Calculated properties

| Crystal | Space group | Case | Functional | Remark | Result |
|---|---|---|---|---|---|
| aqueous cleavage of the Sn-O bond of Sn(OH)3-OZn(OH)(H2O)2 (a cluster model of an oxide of In, Ga, Zn or Sn, such as IGZO or ITO) by acid hydrolysis with H3O⁺ | - | 3 further explicit waters, etchant at 1 mol/L, hydrolysis | ωB97M-V/SMD//B3LYP-D4 | this method missed its lab check; the metal has fewer neighbors than in many solids, so may react far more easily than its film; the metal may hold too few waters; ωB97M-V's barriers on metals are below measured ones; forms with a further bridge, which can be much lower, were left out | Gibbs energy barrier at 25 °C (largest rise from the reactants or any minimum reached first) 76.1 kJ/mol; log10 of the Eyring rate per bond in s⁻¹ (25 °C, 1 mol/L of etchant) -0.5 |
| gas-phase dissociative electron attachment e⁻ + V(NMe2)4 → V(NMe2)3⁻ + NMe2 | - | - | PBE0-D3(BJ)//ωB97X-D3(BJ) | not checked against measurements | thermochemical threshold energy at 0 K 2.31 eV |
| wurtzite AlN with B on 16.7% of the cation sites and Gd on 16.7% of the cation sites | - | stress-free, one quasi-random Al32B8Gd8N48 cell, single domain | DFT (LDA) | not checked against measurements | piezoelectric constant e33 1.89 C/m²; piezoelectric constant e31 -0.49 C/m²; piezoelectric constant e15 -0.41 C/m²; piezoelectric constant e31,f of a clamped film -1.25 C/m² |
| In-site-doped InAs (F-43m) with 6.6×10²⁰ C atoms per cm³ (3.7% of that sublattice) | - | periodic array of neutral dopants, at the undoped r2SCAN+rVV10 lattice, no spin-orbit coupling | TASK on r2SCAN geometries | not checked against measurements; its carriers are neither clearly free nor bound; the conduction band edge is ill-defined | shift on doping of the lowest level into which the conduction band edge splits -0.873 eV; spectral weight of the lowest level into which the conduction band edge splits 44 %; shift on doping of the second-lowest level into which the conduction band edge splits 0.504 eV; spectral weight of the second-lowest level into which the conduction band edge splits 51 % |
| gaseous SiF3⁻ | - | singlet, anion of: silicon trifluoride | ωB97X-D3(BJ) | - | Hirshfeld charge on the Si atom -0.07 e; Hirshfeld charge on each F atom -0.31 e |
| gaseous SiMe2(SiMe3) | - | name: dimethyl(trimethylsilyl)silicon | ωB97M-V//ωB97X-D3(BJ) | - | change in the cation's energy on relaxing from the neutral's geometry -0.80 eV; change in the anion's energy on relaxing from the neutral's geometry -0.60 eV |
| amorphous InGaZnO4 | - | O atom (bonded to 1 In, 1 Ga and 1 Zn; 3.07 Å from the defect) at an O vacancy (charge 0; the missing O was bonded to 1 Ga and 3 Zn; nearest metals Ga at 1.5 Å, Zn at 1.5 Å, Zn at 2.6 Å, Zn at 2.7 Å and Ga at 3.6 Å) | DFT-r2SCAN | not checked against measurements; a learned potential made the glass; with the core hole its sign may differ | initial-state O 1s binding-energy shift (relative to its element's mean in the defect-free film) -0.23 eV; initial-state O 1s binding-energy shift (relative to the same atom without the defect) 0.26 eV |
| EtI adsorbed on Si0.5Ge0.5(100)-(2×1), with one H on each dimer atom | - | coverage 0.82 per nm², intact | ωB97M-V//r2SCAN+rVV10 | not checked against measurements; one random arrangement of the alloy | adsorption energy (negative if bound) -0.41 eV |
| bare Cu(111) | - | reaction [C4H9S]* + Hf(MeCp)2Me(OMe) → Me* + [C4H9S]Hf(MeCp)2(OMe)* (Hf(MeCp)2Me(OMe) = methoxo(methyl)bis(methylcyclopentadienyl)hafnium) at a full inhibitor layer of butanethiol (bound by BuSH → C4H9S* + ½ H2; 6.1 per nm²), 1.48 nm² cell, gas at 10 Pa | transition-state theory on r2SCAN+rVV10 | not checked against measurements; a higher saddle may lie on the way; a product has no bond to the surface, and might desorb; a surface atom is drawn up, over an unknown barrier; an inhibitor lifts off the surface, over an unknown barrier; from a constrained structure, not a true saddle; includes a rearrangement of the surface; the top may be a constrained point on the way into the layer; with estimated vibrations | log10 of the reverse rate constant in s⁻¹ (250 °C) 5.8 |
| rutile tin(IV) oxide | - | complex of a H interstitial and a Sn vacancy defect, charge -2, spin 1/2, about C1 symmetry | DFT-HSE06 | - | net spin on all the H atoms 0.00 electrons; net spin on all the O atoms 1.01 electrons; net spin on all the Sn atoms -0.01 electrons |
| cyclo-C(CF₃)CHC(CF₃)OSiO adsorption structure on Ir(211) | - | - | r2SCAN+rVV10//rev-vdW-DF2 | the same calculation in rev-vdW-DF2 missed its lab check | formation energy (against HF(g), CH4(g), H2O(g), SiH4(g) and H2(g)) 4.95 eV |
| gaseous Fe(CO)3(SMe2)⁺ | - | doublet, cation of: tricarbonyl(dimethyl sulfide)iron | ωB97X-D3(BJ) | a ground state's spin is unsure | zero-point energy 2.831 eV |
| substitutional nitrogen impurity (N_O) in an amorphous oxide of In and Zn in the atomic ratio 1:1 | - | at an O site originally bonded to Zn at 1.93 Å, In at 2.11 Å, In at 2.13 Å, In at 2.62 Å | DFT-r2SCAN | a learned potential made the glass; not checked against measurements, and a related check on crystals missed; one site in one model | transition level above valence band (+1/-1) 0.35 eV |
| an O vacancy holding two H in amorphous In-Ga-Zn oxide (In:Ga:Zn = 10:1:1) | - | mean over sites | DD-PBE0 | a learned potential made the glass; not checked against measurements; in r2SCAN it would probably ionise first at some sites | lowest single-hop barrier (charge 0, H moves among the metals) 0.97 eV |
| the reaction Ru(PhEt)(chd)* + O* → Ru(cyclo[CH2CHCHCHCHCH])(PhEt)* + OH* on Ru(0001) | - | PhEt: ethylbenzene, chd: 1,3-cyclohexadiene | harmonic transition-state theory on r2SCAN+rVV10//rev-vdW-DF2 | the same calculation in rev-vdW-DF2 missed its lab check on barriers | log10 of the forward rate constant in s⁻¹ (200 °C, per site at unit coverages) -8.5; log10 of the forward rate constant in s⁻¹ (300 °C, per site at unit coverages) -4.7; log10 of the forward rate constant in s⁻¹ (400 °C, per site at unit coverages) -2.1; log10 of the backward rate constant in s⁻¹ (300 °C, per site at unit coverages) -20.6 |
| reaction (Cp)* → CHCHCHCHCH* on Rh(111) precovered with 4.0 CO per nm² | - | 1.01 nm² cell | harmonic transition-state theory on r2SCAN+rVV10//rev-vdW-DF2 | the same calculation in rev-vdW-DF2 missed its lab check on clean surfaces' barriers; the slab's lower magnetic state isn't used | log10 of the forward rate constant in s⁻¹ (200 °C) 1.2; log10 of the forward rate constant in s⁻¹ (300 °C) 3.3; log10 of the forward rate constant in s⁻¹ (400 °C) 4.7; log10 of the backward rate constant in s⁻¹ (300 °C) 6.8 |
| oxygen vacancy in amorphous In–Ga–O (In:Ga = 1:2) | - | 180-atom sample no. 8, Fermi level at the conduction band minimum, against ½O2 | HISS | a learned potential made the glass; not checked against measurements; corrected for the glass's own relaxation; a lower path may be missing | lowest formation energy plus long-range migration barrier (charge +2) 5.03 eV |
| GaAl7N8 | Cm | H on N's site, an ordered alloy, on the 4b site with 3 Al + 1 Ga neighbours at a mean 1.90 Å | DFT-r2SCAN | - | distance from the H atom to its nearest neighbour, Ga (charge +2) 2.02 Å; displacement of the H atom from the lattice site (charge +2) 0.13 Å; distance from the H atom to its nearest neighbour, Al (charge 0) 1.66 Å; displacement of the H atom from the lattice site (charge 0) 1.11 Å; distance from the H atom to its nearest neighbour, Al (charge -1) 1.71 Å; displacement of the H atom from the lattice site (charge -1) 1.13 Å |
| Si | Fd-3m | in hydrostatic tension | DFT-r2SCAN | - | strain energy (at 0.8% mean linear strain) 3.5 meV/atom; strain energy (at 2% mean linear strain) 20.7 meV/atom; strain energy (at 4% mean linear strain) 77.6 meV/atom; strain energy (at 6% mean linear strain) 163.6 meV/atom; strain energy (at 8% mean linear strain) 272.7 meV/atom; strain energy (at 10% mean linear strain) 399.5 meV/atom |
| gas-phase dissociation SiH(OMe)3 → Si(OMe)3 + H | - | - | CCSD(T)//ωB97X-D3(BJ) | not checked against measurements | bond dissociation energy at 0 K 4.15 eV |
| Ga₂O₃ (amorphous) | - | Ga atom (bonded to 4 O at 1.80 to 1.91 Å), defect-free, quenched sample 2 | HSE06 on r2SCAN geometries | such values missed their lab check; a learned potential made the glass | quadrupole coupling C_Q of ⁷¹Ga -26.8 MHz |
| Ir_5 cluster supported on bare rutile TiO₂(110) | - | lowest flat-lying form | r2SCAN+rVV10 | depends on the slab's thickness | shortest Ir-Ir distance within the cluster 2.33 Å; shortest distance to a surface O atom 1.94 Å; net Bader charge on the cluster 0.72 e; net Hirshfeld spin moment on the cluster 2.8 μB; adhesion energy against the free cluster frozen in this shape (positive if bound) 6.98 eV |
| cobalt metal (Co) | P6₃/mmc, hexagonal | under a constant hydrostatic tension of 2 GPa, in tension along [2-1-10], other stresses relaxed, stress and strain counted from the hydrostatic state | DFT-PBEsol | - | strain enthalpy (at 10% tensile strain) 58.4 meV/atom |
| the second transition state in the aqueous cleavage of the Si-Si bond of Si(NH2)3-SiH3 (a cluster model of silicon-rich nitride) by HF | - | 3 further explicit waters, etchant at 1 mol/L, associative path; at this point: 2 H transfers | B3LYP-D4/C-PCM | - | Si-Si distance (bond to the leaving group) 2.360 Å; magnitude of the imaginary frequency 562 cm-1 |